{"formula": "rhombohedral La2CuSi", "sg": "R3m, no. 160", "case": "O_i^0 center, 32-atom host supercell, chemical potentials taken from the elemental phases", "xc": "r2SCAN", "E_form [eV]": -6.1}
{"formula": "tetragonal Hf2FeIr2CoGa2", "sg": "P-4m2, no. 115", "xc": "vdW-DF", "average DOS within approximately ±0.4 eV of the Fermi level [states/eV per atom]": 0.394, "DOS spin polarization near EF [%]": -2.22, "largest local magnetic moment (spin contribution) [μB]": 0.949}
{"formula": "chalcopyrite CdSnAs2", "case": "In_Cd center, with 25% indium", "xc": "HSE06", "theoretical energy of the lowest unoccupied state relative to the highest occupied state [eV]": 0.000}
{"formula": "tetragonal Zr2AgIn", "sg": "P4/mmm, no. 123", "xc": "r2SCAN", "unit cell dimension a [Å]": 3.138, "c lattice constant [Å]": 8.448}
{"formula": "α-RuI3", "sg": "R-3, no. 148", "case": "two-dimensional (2D) nanosheet, 3 layers thick", "xc": "TM", "E_vac − EF [eV]": 5.3}
{"formula": "tetragonal MnIr3Al2", "sg": "P4/mmm, no. 123", "xc": "LDA", "average DOS within approximately ±0.4 eV of the Fermi level [states/eV per atom]": 0.412, "largest local magnetic moment (spin contribution) [μB]": 3.504}
{"formula": "Mg2ZnHgSe4", "sg": "Cm", "xc": "HSE06", "cell volume per atom [Å³/atom]": 26}
{"formula": "rhombohedral Fe2Co2Al", "sg": "R-3m, no. 166", "xc": "EAM (force field)", "cell volume per atom [Å³/atom]": 12}
{"formula": "monoclinic Mg2RhNiSb2", "sg": "C2/c, no. 15", "case": "Si_Sb center, 1 of 8 replaced", "xc": "PBEsol", "average DOS within approximately ±0.4 eV of the Fermi level [states/eV per atom]": 0.555}
{"formula": "rhombohedral ordered MgS0.5Te0.5", "sg": "R3m, no. 160", "case": "(11-20) face, 10.6 Å slab", "xc": "HISS+SOC", "remark": "doubtful: it includes the strain energy of another functional's geometry", "surface energy [J/m²]": 0.4}
{"formula": "hexagonal PdZn5", "sg": "P-62m, no. 189", "xc": "HSE06", "theoretical band gap [eV]": 0.0}
{"formula": "cubic HfVMn4", "sg": "F-43m, no. 216", "case": "Zr_Hf center, 1 of 4 replaced", "xc": "PET-OMat-S (machine-learned potential)", "substitution energy [eV]": 0.3}
{"formula": "monoclinic Ni2AlP", "sg": "P2_1/c, no. 14", "case": "(010) face, 8.2 Å slab", "xc": "PBEsol", "average DOS within approximately ±0.2 eV of the Fermi level [states/eV per atom]": 0.545}
{"formula": "RuIn3", "case": "(100)-oriented slab, roughly 7 angstroms thick", "xc": "PBEsol", "unit cell dimension a [Å]": 5.272, "b-axis length [Å]": 8.462, "average distance from each atom to its closest neighbor [Å]": 2.653, "geometric thickness (center to center of the outermost atoms) [Å]": 6.452}
{"formula": "tetragonal La2Pt4SnSi3", "sg": "P-4m2, no. 115", "xc": "r2SCAN", "average DOS within approximately ±0.4 eV of the Fermi level [states/eV per atom]": 0.476}
{"formula": "pyrite-type SiN2", "case": "Ru_Si center, with 6.25% ruthenium", "xc": "LAK", "net spin magnetisation per cell [μB]": 2, "largest local magnetic moment (spin contribution) [μB]": 1.443}